{"formula": "a-InGaO (In:Ga = 1:2)", "case": "O atom (bonded to 2 In and 2 Ga; 3.19 Å from the defect) at an O vacancy (charge +2; the missing O was bonded to 2 In and 1 Ga; nearest metals Ga at 2.2 Å, In at 2.5 Å, Ga at 2.5 Å, In at 2.9 Å and In at 3.5 Å)", "xc": "DFT (r2SCAN)", "remark": "such values missed their lab check; a learned potential made the glass", "quadrupole coupling C_Q of ¹⁷O [MHz]": -3.03, "field-gradient asymmetry η": 0.70}
{"formula": "AlSb", "sg": "F-43m", "case": "recoiling Sb atom, bonded to 4 Al, 144-atom cell at 0 K, kicked along [0.17 -1 0.01], 48° from pointing at a bonded neighbour, on a line that passes 1.8 Å from the Al atom 4.8 Å ahead, one trajectory after a recoil of 14.3 eV", "xc": "DFT (r2SCAN)", "remark": "not checked against measurements", "potential energy over the perfect crystal's (at the trajectory's highest frame) [eV]": 11.31}